Calculated properties

| formula | space group | method | result |
|---|---|---|---|
| FeZrSbO6 | No. 149 | r2SCAN meta-GGA | crystal density 5.82 g/cc; E_hull (compound itself excluded from the hull) 54 meV per atom; atomisation energy per atom 5.59 eV/atom |
| CdAl4As4S | R3m | r2SCAN meta-GGA | crystal density 3.94 g/cc; E_hull (compound itself excluded from the hull) -11 meV per atom; atomisation energy per atom 3.66 eV/atom |
| Ba2OTe | No. 129 | r2SCAN meta-GGA | crystal density 5.37 g/cc; E_hull (compound itself excluded from the hull) -46 meV per atom; atomisation energy per atom 4.78 eV/atom |
| La5IrS4 | No. 87 | r2SCAN meta-GGA | crystal density 6.43 g/cc; E_hull (compound itself excluded from the hull) 16 meV per atom; atomisation energy per atom 5.95 eV/atom; electronic DOS g(E_F) 0.89 per eV per atom |